gaseous ReO2Cl2⁻, singlet, anion of: dichlorodioxorhenium / ωB97X-D3(BJ) / zero-point energy: 0.229 eV / lowest harmonic wavenumber: 118 cm-1 / highest harmonic wavenumber: 1044 cm-1
gaseous Mg(OMe)2⁻, doublet, anion of: dimethoxomagnesium / ωB97X-D3(BJ) / zero-point energy: 2.192 eV